Relaxed structures from a DFT study of these cases:
- C on Si's site with added H near the interface of SiO2 on the polar faces of 4H-SiC
- C on Si's site near the interface of SiO2 on the polar faces of 4H-SiC

They can include metastable forms and reference structures, such as a clean host or a free molecule. Learned potentials proposed many of the starting structures, and made any amorphous part.

A periodic cell (C92H9O63Si119, charge -1), relaxed in r2SCAN:
283
Lattice="11.0972 0 0 -0.4268 11.089 0 -0.8096 0.6209 25.9901" pbc="T T T"
C 4.095 4.615 0.509
C 3.184 7.607 0.644
C 7.99 0.997 0.738
C 4.953 1.603 0.651
C 7.092 3.837 0.725
C 6.176 6.826 0.711
C 8.29 8.999 0.706
C 10.872 0.088 0.764
C 1.913 2.368 0.763
C 10.059 3.023 0.795
C 1.016 5.294 0.787
C 9.218 6.044 0.83
C 0.195 8.268 0.803
C 5.31 9.755 0.846
C 2.334 10.546 0.76
Si 3.652 2.883 1.242
Si 2.82 5.851 1.248
Si 6.629 2.137 1.334
Si 5.802 5.069 1.256
Si 7.041 10.275 1.294
Si 1.479 0.648 1.384
Si 0.647 3.569 1.405
Si 8.778 4.288 1.386
Si 7.871 7.291 1.363
Si 4.873 8.012 1.413
Si 1.899 8.809 1.352
Si 9.997 9.477 1.383
Si 4.045 11.012 1.388
Si 9.657 1.338 1.501
Si -0.194 6.575 1.477
C 5.881 4.964 3.116
C 6.63 2.093 3.222
C 3.645 2.89 3.165
C 2.866 5.92 3.212
C 7.885 7.293 3.24
C 1.876 8.84 3.22
C 7.014 10.25 3.209
C 1.473 0.674 3.263
C 9.62 1.367 3.334
C 0.678 3.63 3.278
C 8.796 4.324 3.257
C -0.186 6.585 3.32
C 4.78 7.956 3.304
C 9.994 9.513 3.263
C 4.027 11.02 3.258
H 5.14 5.682 3.477
Si 5.35 3.331 3.812
Si 2.417 4.172 3.838
Si 7.495 5.554 3.827
Si 6.165 0.389 3.857
Si 3.194 1.175 3.856
Si 0.232 1.907 3.92
Si 8.319 2.612 3.879
Si 10.489 4.857 3.892
Si 1.605 7.115 3.899
Si 9.593 7.79 3.891
Si 6.541 8.488 3.852
Si 3.571 9.25 3.891
Si 0.609 10.034 3.875
Si 8.714 10.725 3.9
C 3.888 6.871 4.083
C 4.343 6.442 5.563
C 5.306 3.381 5.714
C 2.344 4.145 5.748
C 7.438 5.6 5.719
C 6.566 8.56 5.748
C 6.159 0.42 5.755
C 3.172 1.191 5.763
C 0.194 1.909 5.797
C 8.292 2.634 5.764
C 10.438 4.857 5.775
C 1.452 7.098 5.781
C 9.564 7.816 5.778
C 3.578 9.34 5.779
C 0.603 10.045 5.778
C 8.71 10.758 5.783
Si 5.681 5.155 6.238
Si 1.472 0.68 6.401
Si 9.571 1.401 6.379
Si 6.576 2.147 6.362
Si 3.608 2.909 6.376
Si 0.637 3.642 6.377
Si 8.717 4.368 6.359
Si 2.732 5.883 6.377
Si -0.238 6.592 6.376
Si 7.846 7.329 6.354
Si 4.84 8.092 6.359
Si 1.888 8.814 6.399
Si 9.996 9.538 6.398
Si 6.998 10.277 6.389
Si 4.02 11.045 6.389
C 8.712 4.373 8.243
C 5.688 5.146 8.18
C 7.843 7.343 8.237
C 1.464 0.686 8.297
C 9.563 1.404 8.258
C 6.565 2.144 8.252
C 3.601 2.902 8.284
C 0.63 3.643 8.262
C 2.741 5.863 8.283
C -0.236 6.596 8.259
C 4.862 8.079 8.264
C 1.886 8.817 8.295
C 9.994 9.549 8.289
C 6.997 10.292 8.288
C 4.018 11.041 8.294
Si 10.021 3.122 8.846
Si 6.962 3.887 8.803
Si 9.142 6.128 8.828
Si 7.857 0.934 8.908
Si 4.868 1.67 8.934
Si 1.896 2.418 8.921
Si 4.016 4.631 8.898
Si 1.034 5.363 8.909
Si 6.139 6.846 8.868
Si 3.168 7.584 8.917
Si 0.179 8.315 8.907
Si 8.278 9.058 8.9
Si 5.29 9.8 8.917
Si 2.316 10.541 8.92
Si -0.679 11.28 8.908
C 10.032 3.112 10.713
C 6.96 3.872 10.669
C 9.141 6.135 10.681
C 7.86 0.94 10.826
C 1.89 2.425 10.834
C 4.021 4.627 10.819
C 1.033 5.359 10.825
C 6.145 6.844 10.778
C 3.173 7.585 10.829
C 0.174 8.311 10.802
C 8.277 9.06 10.802
C 5.291 9.8 10.829
C 2.309 10.541 10.814
C -0.685 11.29 10.806
C 4.863 1.667 10.87
Si 8.708 4.37 11.098
Si 1.455 0.692 11.415
Si 6.587 2.185 11.442
Si 5.75 5.111 11.384
Si -0.277 6.576 11.401
Si 7.86 7.314 11.387
Si 1.878 8.816 11.426
Si 9.994 9.558 11.403
Si 7.002 10.296 11.441
Si 9.569 1.442 11.452
Si 3.584 2.919 11.496
Si 0.585 3.637 11.457
Si 2.747 5.859 11.454
Si 4.883 8.075 11.461
Si 4.005 11.015 11.481
C 8.715 4.352 12.827
C 1.458 0.693 13.277
C 5.795 5.095 13.272
C -0.305 6.548 13.308
C 7.88 7.286 13.291
C 1.86 8.811 13.306
C 9.997 9.574 13.277
C 7.003 10.295 13.335
C 9.565 1.468 13.44
C 6.601 2.193 13.383
C 0.546 3.641 13.418
C 2.765 5.873 13.367
C 4.901 8.069 13.412
C 4.003 10.996 13.409
C 3.565 2.936 13.467
Si 7.615 5.453 13.802
Si 8.335 2.894 13.886
Si 10.173 4.807 13.855
Si 4.536 6.313 13.927
Si 1.402 7.086 13.905
Si 9.576 7.829 13.855
Si 0.599 10.06 13.896
Si 8.71 10.793 13.939
Si 6.153 0.445 13.967
Si 3.146 1.163 13.969
Si 0.207 1.889 14.002
Si 5.33 3.428 13.963
Si 2.229 4.21 14.048
Si 6.643 8.542 13.97
Si 3.54 9.231 14.038
C 8.698 4.422 15.153
H 1.243 7.157 15.353
O 9.518 7.96 15.49
O 0.655 10.227 15.547
O 6.051 0.456 15.587
O 2.943 1.044 15.604
O 5.496 3.636 15.6
O 4.776 6.177 15.561
O 6.969 8.581 15.608
O 8.715 10.536 15.575
O 0.413 1.674 15.668
O 1.981 4.492 15.671
O 3.317 8.957 15.661
Si 8.468 9.024 16.14
Si 1.517 0.56 16.233
H 8.678 4.463 16.24
Si 5.174 4.926 16.525
Si 6.21 0.76 17.15
H 10.38 1.758 17.093
Si 2.388 5.143 17.106
O 2.431 6.76 17.107
Si 3.071 8.256 17.118
O 7.434 1.797 17.334
O 3.87 4.581 17.419
O 4.87 1.463 17.749
O 6.266 5.292 17.655
O 8.742 8.971 17.708
O 1.642 0.426 17.835
O 4.534 8.185 17.792
O 6.068 10.415 17.867
O 10.003 1.538 17.957
O 2.087 9.117 18.076
O 1.491 4.591 18.335
Si 8.596 2.16 18.399
O 8.715 3.783 18.531
Si 5.568 9.077 18.641
O 8.942 6.493 18.71
Si 8.382 8 18.947
Si 1.474 10.338 18.949
Si 4.545 2.224 19.148
O 6.769 8.076 19.052
O 2.981 2.606 19.279
Si 5.873 5.05 19.252
O 5.478 3.494 19.41
Si 8.695 5.087 19.496
Si 1.874 3.712 19.659
H 4.823 5.946 19.724
O 0.061 10.02 19.655
O 8.158 1.453 19.79
O 4.842 9.566 19.984
O 7.216 5.242 20.138
O 0.516 3.01 20.198
O 2.501 10.684 20.176
O 4.965 1.175 20.295
O 9.037 8.605 20.279
O 9.792 4.881 20.656
Si 4.055 10.778 20.684
Si -1.004 9.696 20.83
O 2.439 4.654 20.879
Si 8.669 1.17 21.295
Si -0.52 3.615 21.307
O 9.265 10.998 21.32
O 9.516 2.488 21.733
O 1.07 6.705 21.753
O -0.228 9.017 22.076
O 7.354 0.922 22.222
Si 1.667 5.255 22.184
O 4.52 10.679 22.23
O 0.42 4.227 22.497
Si 0.22 7.639 22.772
Si 5.63 11.514 23.092
O 10.007 6.781 23.227
O 2.551 5.51 23.508
O 5.244 1.57 23.852
O 1.175 7.928 24.044
O 8.911 4.442 24.122
O 4.098 3.682 24.221
O 9.826 2.012 24.312
O 5.096 5.971 24.308
O 3.958 8.162 24.277
O 6.696 8.223 24.288
O 8.713 10.366 24.332
O 6.16 10.621 24.312
O 0.022 11.19 24.337
O 2.634 1.562 24.36
O 2.428 10.104 24.355
Si 9.649 5.869 24.511
Si 3.693 5.163 24.62
Si 4.08 2.19 24.766
Si 5.339 7.49 24.839
Si 2.472 8.547 24.794
Si 7.327 9.65 24.85
Si 1.521 11.298 24.916
Si 9.659 11.6 24.894
Si 8.86 3.094 25.061
O 7.52 2.08 25.324
O -0.029 5.697 25.326
O 8.582 6.744 25.368
H 6.346 4.416 25.623
H 1.016 3.006 25.659
H -0.647 8.829 25.7
H 4.449 10.339 25.744

A periodic cell (C92H9O63Si119, net moment 1 μB), relaxed in r2SCAN:
283
Lattice="11.0972 0 0 -0.4268 11.089 0 -0.8096 0.6209 25.9901" pbc="T T T"
C 4.027 4.636 0.52
C 3.141 7.603 0.64
C 4.908 1.614 0.658
C 0.902 5.281 0.656
C 6.133 6.862 0.715
C 8.25 9.032 0.713
C 10.822 0.115 0.765
C 7.912 1.042 0.755
C 1.858 2.377 0.756
C 9.956 3.049 0.774
C 9.138 6.065 0.805
C 0.157 8.287 0.801
C 2.293 10.55 0.759
C 6.961 3.915 0.863
C 5.268 9.761 0.856
Si 2.658 5.822 1.102
Si 3.603 2.891 1.236
Si 1.875 8.807 1.345
Si 7.001 10.314 1.291
Si 1.437 0.656 1.378
Si 6.553 2.182 1.38
Si 0.557 3.568 1.36
Si 8.693 4.323 1.403
Si 5.668 5.179 1.378
Si -0.265 6.576 1.41
Si 7.83 7.326 1.361
Si 4.845 8.014 1.41
Si 9.962 9.502 1.38
Si 4.009 11.018 1.378
Si 9.596 1.363 1.492
C 2.515 5.766 2.997
C 3.608 2.895 3.163
C 0.566 3.579 3.243
C 7.88 7.338 3.241
C 1.901 8.787 3.231
C 7.019 10.324 3.206
C 1.46 0.664 3.258
C 9.574 1.387 3.329
C 6.554 2.192 3.263
C 8.712 4.362 3.271
C 5.658 5.288 3.324
H 3.527 6.055 3.308
C -0.272 6.57 3.269
C 4.91 7.901 3.338
C 9.996 9.528 3.261
C 4.031 10.989 3.258
Si 2.283 4.09 3.783
Si 1.442 7.059 3.814
Si 6.154 0.442 3.876
Si 3.183 1.161 3.86
Si 0.186 1.882 3.914
Si 8.278 2.641 3.899
Si 5.27 3.457 3.88
Si 10.425 4.84 3.884
Si 7.451 5.627 3.882
Si 9.575 7.814 3.886
Si 6.612 8.576 3.864
Si 3.613 9.233 3.898
Si 0.621 10.022 3.879
Si 8.719 10.755 3.904
C 4.965 6.5 4.059
C 4.589 6.386 5.574
C 2.358 4.129 5.697
C 1.511 7.076 5.712
C 6.178 0.425 5.766
C 3.194 1.177 5.761
C 0.211 1.903 5.79
C 8.305 2.64 5.778
C 5.321 3.396 5.766
C 10.461 4.853 5.764
C 7.486 5.606 5.764
C 9.606 7.815 5.77
C 6.629 8.59 5.754
C 3.622 9.302 5.779
C 0.636 10.033 5.774
C 8.741 10.767 5.785
Si 2.818 5.86 6.279
Si 1.492 0.674 6.403
Si 9.592 1.406 6.391
Si 6.595 2.147 6.386
Si 3.62 2.901 6.383
Si 0.659 3.637 6.37
Si 8.754 4.366 6.381
Si 5.776 5.124 6.36
Si -0.193 6.581 6.363
Si 7.893 7.34 6.379
Si 4.929 8.088 6.371
Si 1.92 8.797 6.386
Si 10.027 9.54 6.401
Si 7.037 10.297 6.408
Si 4.046 11.031 6.397
C 5.749 5.129 8.241
C 2.808 5.858 8.218
C -0.187 6.591 8.24
C 1.495 0.678 8.293
C 9.596 1.403 8.264
C 6.598 2.138 8.268
C 3.628 2.896 8.283
C 0.668 3.638 8.251
C 8.755 4.366 8.256
C 7.888 7.344 8.251
C 4.912 8.07 8.263
C 1.924 8.802 8.276
C 10.03 9.545 8.286
C 7.035 10.294 8.297
C 4.051 11.029 8.292
Si 7.014 3.869 8.842
Si 9.189 6.123 8.833
Si 7.893 0.931 8.926
Si 4.899 1.663 8.943
Si 1.929 2.41 8.925
Si 10.063 3.118 8.856
Si 4.057 4.621 8.904
Si 1.09 5.36 8.883
Si 6.189 6.843 8.896
Si 3.213 7.573 8.903
Si 0.217 8.31 8.903
Si 8.318 9.059 8.914
Si 5.329 9.795 8.926
Si 2.348 10.53 8.917
Si -0.646 11.276 8.914
C 10.073 3.106 10.717
C 7.004 3.86 10.693
C 9.185 6.129 10.682
C 7.897 0.934 10.836
C 1.927 2.418 10.832
C 4.057 4.621 10.818
C 1.08 5.355 10.805
C 6.187 6.84 10.792
C 3.213 7.575 10.815
C 0.212 8.305 10.794
C 8.315 9.056 10.808
C 5.328 9.793 10.831
C 2.344 10.532 10.807
C -0.65 11.284 10.807
C 4.898 1.66 10.872
Si 8.753 4.364 11.112
Si 1.491 0.684 11.417
Si 5.789 5.103 11.396
Si -0.233 6.57 11.399
Si 7.903 7.309 11.399
Si 1.916 8.807 11.422
Si 10.033 9.552 11.407
Si 9.607 1.436 11.463
Si 6.624 2.175 11.46
Si 3.619 2.912 11.503
Si 0.627 3.634 11.457
Si 2.786 5.853 11.456
Si 4.92 8.069 11.469
Si 7.039 10.29 11.452
Si 4.039 11.007 11.485
C 8.756 4.346 12.837
C 1.495 0.686 13.275
C 5.832 5.088 13.279
C -0.264 6.541 13.304
C 7.92 7.279 13.296
C 1.897 8.804 13.299
C 10.035 9.567 13.277
C 7.038 10.288 13.342
C 9.603 1.461 13.443
C 6.636 2.185 13.395
C 0.584 3.636 13.415
C 2.801 5.867 13.365
C 4.936 8.062 13.415
C 4.036 10.988 13.408
C 3.6 2.93 13.469
Si 7.654 5.446 13.812
Si 8.373 2.887 13.896
Si 10.214 4.801 13.862
Si 4.571 6.306 13.934
Si 1.44 7.08 13.904
Si 9.616 7.822 13.859
Si 0.637 10.053 13.896
Si 8.748 10.785 13.945
Si 6.184 0.436 13.976
Si 3.18 1.156 13.973
Si 0.244 1.883 14.004
Si 5.364 3.42 13.973
Si 6.68 8.534 13.976
Si 3.573 9.223 14.043
Si 2.264 4.204 14.052
C 8.738 4.416 15.162
H 1.279 7.155 15.351
O 9.558 7.954 15.492
O 0.69 10.221 15.544
O 6.06 0.441 15.592
O 2.974 1.037 15.606
O 5.524 3.629 15.607
O 4.803 6.167 15.566
O 7.006 8.57 15.611
O 8.752 10.526 15.578
O 0.446 1.669 15.667
O 2.006 4.486 15.67
O 3.339 8.946 15.661
Si 8.505 9.014 16.145
Si 1.548 0.554 16.235
H 8.719 4.456 16.248
Si 5.196 4.917 16.534
H 10.399 1.744 17.114
Si 2.408 5.133 17.112
O 2.451 6.75 17.107
Si 3.087 8.247 17.12
Si 6.223 0.748 17.156
O 7.446 1.789 17.323
O 3.89 4.568 17.422
O 6.284 5.283 17.666
O 8.771 8.959 17.713
O 4.885 1.448 17.765
O 4.55 8.177 17.793
O 1.233 11.508 17.837
O 6.09 10.404 17.869
O 10.009 1.516 17.97
O 2.096 9.107 18.072
O 1.511 4.582 18.341
Si 8.601 2.148 18.397
O 8.726 3.769 18.529
Si 5.588 9.065 18.64
O 8.959 6.476 18.702
Si 8.402 7.983 18.945
Si 1.483 10.326 18.949
O 6.789 8.064 19.048
Si 4.562 2.213 19.164
O 3.001 2.607 19.301
Si 5.89 5.037 19.262
O 5.502 3.479 19.421
Si 8.707 5.074 19.492
Si 1.885 3.706 19.67
H 4.835 5.929 19.734
O 0.07 10.018 19.661
O 8.144 1.444 19.784
O 4.861 9.554 19.983
O 7.234 5.234 20.145
O 0.529 2.993 20.202
O 2.511 10.665 20.176
O 4.972 1.161 20.313
O 9.058 8.578 20.282
O 9.804 4.864 20.653
Si 4.063 10.758 20.681
Si -1.003 9.69 20.826
O 2.423 4.656 20.9
Si 8.657 1.157 21.285
Si -0.519 3.592 21.299
O 9.245 10.979 21.314
O 9.517 2.465 21.727
O 1.025 6.689 21.785
O -0.234 9.027 22.091
O 7.343 0.918 22.225
Si 1.634 5.241 22.201
O 4.521 10.645 22.232
O 0.398 4.202 22.511
Si 0.158 7.629 22.778
Si 5.607 11.52 23.078
O 9.902 6.805 23.187
O 2.514 5.502 23.535
O 5.187 1.574 23.808
O 8.733 4.454 24.077
O 1.097 7.896 24.082
O 9.684 2.028 24.321
O 4.099 3.698 24.253
O 5.066 5.989 24.328
O 3.9 8.171 24.279
O 6.634 8.263 24.292
O 2.342 10.102 24.334
O 8.681 10.373 24.342
O 6.13 10.675 24.342
O -0.032 11.267 24.336
O 2.605 1.576 24.373
Si 9.5 5.869 24.439
Si 3.668 5.174 24.631
Si 4.06 2.195 24.76
Si 5.288 7.515 24.838
Si 2.407 8.55 24.782
Si 7.284 9.679 24.853
Si 1.471 11.317 24.907
Si 9.596 11.633 24.892
Si 8.718 3.126 25.041
O -0.189 5.615 25.237
O 7.357 2.166 25.342
O 8.479 6.758 25.342
H 0.979 3.005 25.649
H -0.665 8.873 25.695
H 6.14 4.571 25.757
H 4.418 10.327 25.753

A periodic cell (C92H9O63Si119, charge +1), relaxed in r2SCAN:
283
Lattice="11.0972 0 0 -0.4268 11.089 0 -0.8096 0.6209 25.9901" pbc="T T T"
C 4.028 4.637 0.52
C 0.897 5.279 0.647
C 3.143 7.602 0.64
C 4.907 1.611 0.658
C 6.141 6.865 0.703
C 8.252 9.033 0.709
C 10.822 0.117 0.762
C 7.909 1.044 0.753
C 1.857 2.379 0.753
C 9.951 3.049 0.773
C 9.139 6.065 0.801
C 0.159 8.288 0.798
C 2.293 10.551 0.756
C 6.956 3.918 0.866
C 5.266 9.757 0.859
Si 2.651 5.82 1.085
Si 3.603 2.888 1.229
Si 7.835 7.33 1.349
Si 1.876 8.81 1.338
Si 7 10.313 1.279
Si 1.436 0.657 1.372
Si 6.549 2.18 1.377
Si 0.553 3.567 1.352
Si 8.691 4.324 1.394
Si 5.668 5.189 1.354
Si -0.265 6.578 1.403
Si 4.85 8.007 1.388
Si 9.964 9.505 1.373
Si 4.006 11.018 1.374
Si 9.595 1.363 1.487
C 2.501 5.76 2.99
C 3.61 2.9 3.16
C 0.559 3.58 3.239
C 7.881 7.338 3.238
C 1.908 8.786 3.227
C 7.01 10.318 3.202
C 1.461 0.667 3.256
C 9.568 1.385 3.326
C 6.551 2.194 3.263
C 8.697 4.362 3.267
C 5.62 5.314 3.331
H 3.517 6.038 3.251
C -0.271 6.57 3.265
C 4.892 7.857 3.345
C 9.999 9.529 3.257
C 4.031 10.986 3.257
Si 2.276 4.084 3.783
Si 1.438 7.063 3.813
Si 6.149 0.443 3.881
Si 3.182 1.16 3.863
Si 0.182 1.881 3.914
Si 8.275 2.637 3.902
Si 5.267 3.444 3.894
Si 10.422 4.843 3.885
Si 7.474 5.637 3.897
Si 9.583 7.817 3.885
Si 6.638 8.582 3.877
Si 3.605 9.244 3.911
Si 0.623 10.027 3.88
Si 8.721 10.753 3.906
C 4.936 6.494 4.042
C 4.609 6.394 5.523
C 2.364 4.133 5.695
C 1.519 7.078 5.71
C 6.178 0.424 5.767
C 3.193 1.178 5.761
C 0.212 1.904 5.788
C 8.305 2.639 5.778
C 5.32 3.387 5.769
C 10.461 4.854 5.762
C 7.486 5.606 5.765
C 9.608 7.815 5.767
C 6.631 8.591 5.755
C 3.617 9.311 5.782
C 0.636 10.034 5.772
C 8.741 10.767 5.783
Si 2.799 5.853 6.294
Si 1.491 0.674 6.408
Si 9.594 1.406 6.396
Si 6.599 2.141 6.395
Si 3.618 2.897 6.394
Si 0.656 3.636 6.376
Si 8.758 4.361 6.388
Si 5.78 5.103 6.358
Si -0.195 6.58 6.369
Si 7.898 7.341 6.39
Si 4.922 8.109 6.369
Si 1.915 8.802 6.395
Si 10.027 9.541 6.407
Si 7.04 10.302 6.415
Si 4.046 11.04 6.406
C 0.669 3.639 8.25
C 5.746 5.132 8.23
C 2.814 5.86 8.211
C -0.186 6.592 8.239
C 1.495 0.679 8.293
C 9.596 1.403 8.264
C 6.599 2.138 8.269
C 3.628 2.895 8.284
C 8.756 4.367 8.255
C 7.89 7.345 8.252
C 4.912 8.067 8.252
C 1.924 8.803 8.277
C 10.031 9.546 8.286
C 7.036 10.294 8.297
C 4.051 11.031 8.293
Si 7.016 3.869 8.844
Si 9.19 6.123 8.839
Si 7.895 0.932 8.934
Si 1.928 2.409 8.932
Si 10.064 3.117 8.861
Si 4.058 4.618 8.91
Si 1.088 5.359 8.888
Si 6.191 6.844 8.898
Si 3.212 7.577 8.908
Si 0.217 8.311 8.91
Si 8.319 9.061 8.921
Si 5.33 9.797 8.929
Si 2.347 10.532 8.924
Si -0.646 11.277 8.92
Si 4.899 1.663 8.952
C 10.074 3.107 10.718
C 7.003 3.863 10.691
C 9.186 6.129 10.682
C 7.898 0.935 10.837
C 1.927 2.418 10.833
C 4.058 4.622 10.816
C 1.083 5.356 10.803
C 6.188 6.84 10.789
C 3.214 7.575 10.813
C 0.213 8.306 10.795
C 8.316 9.057 10.809
C 5.328 9.792 10.829
C 2.345 10.533 10.807
C -0.649 11.285 10.807
C 4.898 1.661 10.873
Si 8.753 4.365 11.116
Si 1.491 0.685 11.423
Si 5.79 5.104 11.4
Si -0.232 6.571 11.404
Si 7.904 7.309 11.403
Si 1.917 8.807 11.427
Si 10.034 9.553 11.413
Si 9.608 1.437 11.47
Si 6.624 2.176 11.465
Si 3.619 2.913 11.509
Si 0.627 3.634 11.463
Si 2.788 5.854 11.46
Si 4.921 8.069 11.474
Si 7.039 10.29 11.457
Si 4.039 11.007 11.491
C 8.755 4.346 12.838
C 1.496 0.687 13.276
C 5.833 5.089 13.278
C -0.264 6.541 13.304
C 7.92 7.279 13.295
C 1.898 8.804 13.3
C 10.036 9.567 13.279
C 7.038 10.289 13.342
C 9.603 1.462 13.444
C 6.637 2.186 13.395
C 0.584 3.636 13.414
C 2.802 5.867 13.364
C 4.937 8.062 13.414
C 4.037 10.988 13.408
C 3.601 2.931 13.468
Si 7.654 5.446 13.814
Si 8.373 2.888 13.9
Si 10.214 4.802 13.865
Si 4.572 6.306 13.938
Si 1.44 7.081 13.908
Si 9.616 7.823 13.862
Si 0.638 10.054 13.9
Si 8.748 10.785 13.949
Si 6.184 0.436 13.98
Si 3.181 1.156 13.976
Si 0.245 1.884 14.008
Si 5.365 3.421 13.977
Si 6.681 8.534 13.98
Si 3.574 9.223 14.047
Si 2.264 4.205 14.056
C 8.738 4.417 15.164
H 1.279 7.154 15.354
O 9.558 7.954 15.492
O 0.692 10.223 15.545
O 6.059 0.442 15.593
O 2.976 1.038 15.607
O 5.526 3.63 15.607
O 4.806 6.167 15.566
O 7.008 8.569 15.611
O 8.753 10.526 15.58
O 0.448 1.671 15.668
O 2.005 4.488 15.67
O 3.341 8.943 15.661
Si 1.55 0.555 16.239
H 8.719 4.459 16.25
Si 8.506 9.014 16.15
Si 5.197 4.917 16.538
H 10.405 1.746 17.127
Si 2.408 5.133 17.115
O 2.451 6.749 17.105
Si 3.089 8.246 17.124
Si 6.226 0.745 17.16
O 7.449 1.787 17.32
O 3.889 4.566 17.42
O 6.286 5.284 17.668
O 8.775 8.959 17.716
O 4.888 1.439 17.773
O 4.552 8.176 17.794
O 1.235 11.51 17.84
O 6.098 10.399 17.864
O 10.009 1.509 17.977
O 2.097 9.108 18.07
O 1.511 4.58 18.344
Si 8.601 2.146 18.397
O 8.73 3.767 18.526
Si 5.594 9.063 18.64
O 8.964 6.474 18.701
Si 8.405 7.98 18.947
Si 1.485 10.326 18.949
O 6.793 8.061 19.05
Si 4.567 2.211 19.169
O 3.006 2.605 19.304
Si 5.893 5.036 19.265
O 5.506 3.477 19.421
Si 8.711 5.073 19.489
Si 1.888 3.701 19.67
H 4.838 5.926 19.738
O 0.072 10.019 19.662
O 8.139 1.446 19.786
O 4.87 9.556 19.983
O 7.238 5.232 20.146
O 0.533 2.989 20.206
O 2.514 10.662 20.177
O 4.973 1.163 20.325
O 9.063 8.574 20.285
O 9.807 4.862 20.652
Si 4.066 10.756 20.678
Si -1.003 9.691 20.823
O 2.423 4.654 20.903
Si 8.658 1.156 21.282
Si -0.52 3.589 21.297
O 9.243 10.977 21.316
O 9.517 2.463 21.732
O 1.029 6.692 21.788
O -0.232 9.034 22.095
O 7.348 0.915 22.232
Si 1.63 5.239 22.196
O 4.521 10.637 22.235
O 0.393 4.204 22.514
Si 0.157 7.634 22.772
Si 5.607 11.515 23.07
O 9.901 6.811 23.186
O 2.509 5.499 23.539
O 5.187 1.568 23.809
O 8.721 4.459 24.08
O 1.093 7.896 24.088
O 9.681 2.033 24.324
O 4.111 3.698 24.261
O 5.07 5.989 24.326
O 3.901 8.172 24.277
O 6.642 8.263 24.284
O 2.347 10.105 24.336
O 8.683 10.374 24.341
O 6.126 10.676 24.348
O -0.031 11.269 24.335
O 2.603 1.583 24.375
Si 9.498 5.871 24.429
Si 3.67 5.174 24.618
Si 4.063 2.192 24.752
Si 5.294 7.517 24.818
Si 2.407 8.552 24.77
Si 7.286 9.682 24.842
Si 1.471 11.321 24.899
Si 9.596 11.637 24.884
Si 8.711 3.128 25.035
O -0.194 5.607 25.234
O 7.35 2.169 25.344
O 8.484 6.764 25.342
H 0.979 3.007 25.646
H -0.662 8.875 25.692
H 6.129 4.573 25.759
H 4.413 10.32 25.755
